* K3Na6AsP2 (space group Immm): LDA (VWN) (remark: doubtful: it includes the strain energy of another functional's geometry) energy relative to the composition-weighted average of KNa2P and KNa2As in their Fm-3m forms 1.134 meV atom⁻¹